r2SCAN predicts that rhombohedral C2 V1 Zr1 (space group R3m, no. 160) has a ρ of 4.995 g/cm3, a ⟨d$_{NN}$⟩ of 1.988 Å, a unit-cell parameter a of 3.398 Å, a unit cell dimension c of 16.57 Å and an average of the 4 shortest interatomic distances from the V site of 1.990 Å.